## a free-standing (011) film of 4 cation layers cut from polar orthorhombic (Pca21) Hf0.5Zr0.5O2, polar axis c, Hf and Zr in alternate planes, with 1 × (OH⁻ added on the positive face and H⁺ added on the negative face) per 37 Å² cell
HSE06 on r2SCAN+rVV10 geometries results
remark: not checked against measurements; sensitive to the arrangement of H; the k-mesh can miss a band edge
electron affinity of the P+ face measured from the bulk EC: 2.38 eV
electron affinity χ of the negatively poled surface, referenced to the bulk conduction band minimum: 1.11 eV

## free-standing (110) slab of tetragonal (P42/nmc) ZrO2 with 6 cation layers, -3% biaxially strained bare slab, indexed to a 3.6 × 3.6 × 5.2 Å cell
HSE06 on r2SCAN+rVV10 geometries results
remark: not checked against measurements; it may have no barrier to the lower form; only metastable; the k-mesh can miss a band edge
EA (bulk band edge, mean of both faces): 3.51 eV

## a free-standing (110) film of 8 cation layers cut from monoclinic (P21/c) HfO2, with 2 H2O taken up on each face per 38 Å² cell
one-shot HSE06 on r2SCAN+rVV10 orbitals and geometries results
remark: not checked against measurements; sensitive to the arrangement of H; the k-mesh can miss a band edge
EA (bulk band edge, mean of both faces): 0.72 eV